Calculated properties

| Formula | Space group | Case | Method | Volume per atom [A^3/atom] |
|---|---|---|---|---|
| rhombohedral RbAlAsH | #160 | - | PBEsol | 22.8 |
| tetragonal U2SbAsSe2 | #115 | 1 + 1 superlattice | PBEsol | 22.2 |